First-principles data

Q: What does PET-OMat-S (machine-learned potential) give for a (11-20)-oriented surface of trigonal Y3PSe2 (space group P-3m1, trigonal) (8.0 Å thick film)?
A: The surface energy is 1.01 J/m2.